{"formula": "amorphous In-Ga-Zn oxide (In:Ga:Zn = 3:1:1)", "case": "In atom (bonded to 6 O; 3.69 Å from the defect) at an O vacancy with one H 2.8 Å away (charge -1; as H on metal; the missing O was bonded to 3 In; the metals nearest to the vacant site are In at 1.6 Å, In at 1.8 Å, In at 2.3 Å, In at 3.2 Å and Ga at 3.6 Å)", "xc": "r2SCAN meta-GGA", "remark": "not checked against measurements; a learned potential made the glass; it may ionize in a larger cell; metals trap two of the electrons, and in HSE06 such forms are almost never as stable as charge +1; without the cell's charged background, about 0.2 eV higher per unit of positive charge; with the core hole its sign may differ", "initial-state chemical shift of the In 1s binding energy from its mean in the defect-free film [eV]": -0.03, "defect-induced initial-state shift in the In 1s binding energy of the same atom [eV]": 0.03}
{"formula": "fluorinated anatase TiO2(001), with 4.7 terminal F per nm²", "case": "etch step *TiF + HCl(g) → *TiF-Cl + H (on 1 O) (HCl splitting its H-Cl bond), 1.28 nm² cell", "xc": "RPBE//r2SCAN+rVV10", "remark": "not checked against measurements; a higher saddle may lie on the way; the saddle covers only a later part of the step", "ΔE‡ relative to the adsorbed state [eV]": 0.22, "transition state energy with respect to the separated reactants [eV]": 0.59, "overall activation barrier (maximum energy increase from any state to a subsequent one) [eV]": 0.59}
{"formula": "a free-standing (010) film of 6 cation layers cut from polar orthorhombic (Pca21) HfO2", "case": "polar axis c, 2×1 cell, bare, doped with 1 La for Hf and 1 interstitial H per 53 Å² cell, dopants in the second cation layer at the face with the higher vacuum level before doping", "xc": "one-shot HSE06 on r2SCAN+rVV10 orbitals and geometries", "remark": "not checked against measurements; the k-mesh can miss a band edge", "ionisation energy at the face with the higher vacuum level before doping [eV]": 8.89, "E_vac − E_VBM at the face with the lower vacuum level before doping [eV]": 8.88, "electron affinity at the face with the higher vacuum level before doping [eV]": 3.31, "EA of the face with the lower vacuum level before doping [eV]": 3.30, "theoretical VBM–CBM gap (counting any surface states) [eV]": 5.58}
{"formula": "reactant complex of the gas-phase ligand exchange TaBr5 + Al(N(CH3)2)3 → Ta(N(CH3)2)Br4 + Al(N(CH3)2)2Br", "case": "singlet state", "xc": "PW6B95-D3(BJ)//ωB97X-D3(BJ)", "remark": "not checked against measurements", "enthalpy change from the free reactants at 298 K [kJ mol⁻¹]": -48.0}
{"formula": "gas-phase dissociative ionization e⁻ + NiH(dmamp) → Ni(dmamp) + H⁺ + 2 e⁻", "case": "dmamp: 1-dimethylamino-2-methyl-2-propoxo", "xc": "B2GP-PLYP-D3(BJ)//ωB97X-D3(BJ)", "remark": "not checked against measurements; spin-contaminated; an electronic state is unsure", "thermochemical threshold E_th(0 K) [eV]": 16.96}
{"formula": "bare Rh(111)", "case": "C atom (bonded to 3 H and N; one of 6 alike) of intact adsorbed Al(NMe2)3, coverage 1.01 per nm²", "xc": "r2SCAN ΔSCF on r2SCAN+rVV10 geometries", "remark": "not checked against measurements", "core-level C 1s binding-energy shift (relative to C bonded to 3 H and N in gaseous Al(NMe2)3, after adding the adsorbate-free surface's work function) [eV]": -0.52, "initial-state part of the C 1s shift (relative to C bonded to 3 H and N in gaseous Al(NMe2)3, after adding the adsorbate-free surface's work function) [eV]": 1.82, "final-state (screening) part of the C 1s shift (relative to C bonded to 3 H and N in gaseous Al(NMe2)3, after adding the adsorbate-free surface's work function) [eV]": -2.34}
{"formula": "V_O+NH near the interface of amorphous HfO₂ on amorphous In₂O₃", "case": "within non-crystalline In₂O₃, 2.4 Å from interface no. 1", "xc": "HSE06 hybrid DFT", "remark": "one site in one model; the passivant doesn't stay bonded at the defect; the defect moves or rebonds away from this site; this method missed its lab check", "isotropic 14N hyperfine splitting constant of the atom bearing the most spin density, in the +5 charge state [MHz]": 42.8}
{"formula": "Si2N2O", "sg": "Cmc21", "case": "F on O's site next to N on O's site, charge +1, spin 1/2, about Cs symmetry, nucleus: N with 2 Si at 1.70 Å, part of the defect and with the most spin", "xc": "HSE06 hybrid DFT", "local p-channel spin population (PAW-sphere projection) [electrons]": 0.525}
{"formula": "Sn", "sg": "I41/amd", "case": "white-tin-type structure, in shear on (010) along [001], other stresses relaxed", "xc": "DFT (PBEsol)", "remark": "so low a stress is rough, and there may be a later peak", "shear stress (true) at 1.4% applied shear strain [GPa]": 0.34, "shear stress (true) at 3.5% applied shear strain [GPa]": 0.81, "shear stress (true) at 5.2% applied shear strain [GPa]": 1.15, "shear stress (true) at 6.1% applied shear strain [GPa]": 1.29, "shear stress (true) at 7% applied shear strain [GPa]": 1.37, "shear stress (true) at 7.4% applied shear strain [GPa]": 1.41}
{"formula": "diamond-cubic germanium", "case": "substitutional S, [defect] = 1×10²⁰ cm⁻³, q = +2, ignoring scattering from mobile carriers", "xc": "r2SCAN + T-matrix and Boltzmann transport", "remark": "this method missed its lab check on dopants that give free carriers", "average phonon-defect scattering rate at 0.5 THz due to the mass difference only [ns⁻¹]": 0.0033, "average phonon-defect scattering rate at 1 THz due to the mass difference only [ns⁻¹]": 0.056, "average phonon-defect scattering rate at 1.5 THz due to the mass difference only [ns⁻¹]": 0.34, "average phonon-defect scattering rate at 2 THz due to the mass difference only [ns⁻¹]": 2.2, "average phonon-defect scattering rate at 3 THz due to the mass difference only [ns⁻¹]": 13, "average phonon-defect scattering rate at 4 THz due to the mass difference only [ns⁻¹]": 13}
{"formula": "•Si≡O3 defect near the SiO₂/Si(110) interface", "case": "4.3 Å into the amorphous SiO2 from interface 2, total charge 0, reaction: Si• + H2O → Si-OH + H", "xc": "LC-ωPBE", "remark": "one path at one site in one model; an end point may not be fully relaxed; the climb out of an intermediate well exceeds this barrier; more than one step, with one saddle converged; not checked against measurements", "barrier height for the reverse reaction [eV]": 0.90}
{"formula": "palladium", "sg": "Fm-3m", "case": "under (111)[-1-12] shear, all other stress components relaxed", "xc": "DFT (PBEsol)", "remark": "not checked against measurements; in r2SCAN an instability sets in before the peak", "shear strain (engineering) at peak stress [%]": 28}
{"formula": "pristine (1-102) facet of α-phase Al₂O₃", "case": "C atom (in C2H3O2; bonded to 3 H and C) of reacted acetic acid (split into C2H3O2 (on Al) and H (on O)), adsorbed at a surface density of 0.82 × 10¹⁴ per cm²", "xc": "PBEsol ΔSCF on r2SCAN+rVV10 geometries", "remark": "other products may be lower", "binding energy E_b of the carbon 1s level with respect to the vacuum level of the surface without adsorbates (calibrated to one measured line) [eV]": 290.80}
{"formula": "α-cristobalite SiO₂(101) surface with 4.9 single silanol groups per nm²", "case": "band of the Si-O stretch of O bonded to Mo and Si (mixed with the Si-O stretch of OH bonded to Si; Mo-O stretch of O bonded to Mo and Si; one mode per cell) at the reacting site after the step O-MoCl4* + N2H4 → O-MoCl3(NHNH2)* + HCl (earlier: MoCl5 binds at O-H and loses Cl as HCl), cell area 1.6 nm²", "xc": "DFT (PBEsol)", "remark": "such values missed their lab check in r2SCAN+rVV10; the product may have lower forms", "harmonic normal-mode frequency [cm^-1]": 980}
{"formula": "platinum dialuminide", "sg": "Fm-3m", "case": "vacancy-assisted Pd migration, substitutional on the Al site, paired with an Al vacancy, chemical potentials limited by the elemental phases or spontaneous vacancy formation, competing compounds neglected", "xc": "optB86b-vdW on r2SCAN geometries", "remark": "the same calculation in r2SCAN missed its lab check; diffusion in real samples may be far faster", "activation energy of diffusion with equilibrium vacancies, Pt-rich [eV]": 1.86, "activation energy of diffusion with equilibrium vacancies, Al-rich [eV]": 3.19}
{"formula": "amorphous oxide of In and Zn in the atomic ratio 1:5", "case": "H atom (of a hydroxyl; nearest O at 0.975 and 2.28 Å; its O has Zn at 2.04 Å (which has 4 O), Zn at 2.13 Å (4 O), Zn at 2.17 Å (5 O)) at interstitial H (charge +1; as a hydroxyl; nearest metals Zn at 2.4 Å, Zn at 2.4 Å, Zn at 2.5 Å, Zn at 2.8 Å and Zn at 2.8 Å)", "xc": "HSE06 on r2SCAN geometries", "remark": "such values missed their lab check, which had only other elements; a learned potential made the glass", "²H QCC (C_Q) [MHz]": 0.274, "EFG tensor asymmetry": 0.01}